At the optB88-vdW on rev-vdW-DF2 geometries level, an ordered monolayer of the thiol C8H18S (R-SH → RS* + ½ H2, R = octyl) on adsorbate-free Cu(111) surface (molecules packed at 3.64 per nm², 1 to a cell) (remark: this kind of calculation missed its lab check; without the metal adatoms that real thiolates bind; such changes were mostly too negative; noisy by about 0.05 eV) shows a work-function modification Δϕ due to the coating of -1.05 eV.

At the BEEF-vdW on rev-vdW-DF2 geometries level, an ordered monolayer of the carboxylic acid C13H10O2 (R-COOH → RCOO* + H*, R = biphenyl-4-yl, H* on a surface anion) on clean (0001) facet of α-phase Al2O3 (molecules packed at 2.56 per nm², 1 to a cell) (remark: this kind of calculation missed its lab check; such changes were mostly too negative) shows a surface-dipole contribution to the work function change on coating (vacuum-level step, no band bending) of -1.39 eV.

At the BEEF-vdW on rev-vdW-DF2 geometries level, an ordered monolayer of the phosphonic acid C2H7O3P (R-PO(OH)2 → RPO3H* + H*, R = ethyl, H* on a surface anion) on bare (001) surface of the monoclinic polymorph of HfO2 (molecules packed at 2.53 per nm², 2 to a cell) (remark: this kind of calculation missed its lab check; such changes were mostly too negative; protons moved, so the layer isn't quite the equation's product; includes a rearrangement of the surface) shows a surface-dipole contribution to the work function change on coating (vacuum-level step, no band bending) of -2.11 eV.

According to BEEF-vdW on rev-vdW-DF2 geometries, an ordered monolayer of the thiol C12H10S (R-SH → RS* + ½ H2, R = biphenyl-4-yl) on bare TiN(100) (3.2 molecules per nm², 2 per cell) (remark: this kind of calculation missed its lab check; such changes were mostly too negative) has a work-function modification Δϕ due to the coating of 0.97 eV.

At the BEEF-vdW on rev-vdW-DF2 geometries level, an ordered monolayer of the thiol C2H6S (R-SH → RS* + ½ H2, R = ethyl) on adsorbate-free Mo(110) surface (molecules packed at 4.77 per nm², 1 to a cell) (remark: this kind of calculation missed its lab check; such changes were mostly too negative) shows a work-function modification Δϕ due to the coating of -1.89 eV.

At the optB88-vdW on rev-vdW-DF2 geometries level, an ordered monolayer of the thiol C11H24S (R-SH → RS* + ½ H2, R = undecyl) on adsorbate-free Au(111) surface (molecules packed at 3.92 per nm², 2 to a cell) (remark: this kind of calculation missed its lab check; without the metal adatoms that real thiolates bind; such changes were mostly too negative; noisy by about 0.05 eV; without the herringbone reconstruction) shows a work-function modification Δϕ due to the coating of -1.40 eV.

According to r²SCAN+rVV10 on rev-vdW-DF2 geometries, an ordered monolayer of the carboxylic acid C13H26O2 (R-COOH → RCOO* + H*, R = dodecyl, H* on a surface anion) on clean (101) facet of anatase-phase TiO2 (molecules packed at 5.17 per nm², 2 to a cell) (remark: this kind of calculation missed its lab check; such changes were mostly too negative) has a surface-dipole contribution to the work function change on coating (vacuum-level step, no band bending) of -1.00 eV.

According to r²SCAN+rVV10 on rev-vdW-DF2 geometries, an ordered monolayer of the phosphonic acid C4H11O3P (R-PO(OH)2 → RPO3H* + ½ H2, R = butyl) on bare W(110) (3.54 molecules per nm², 1 per cell) (remark: this kind of calculation missed its lab check; such changes were mostly too negative) has a work-function modification Δϕ due to the coating of -2.38 eV.